DFT results

crystal & symmetry & system & functional & workfunction [eV] \\
\hline
Rh2ZnB & No. 63 & (010) surface plane & DFT (r2SCAN) & 4.0 \\
Ce5Sn3 & No. 140 & (101) surface plane & r2SCAN+rVV10 & 3.1 \\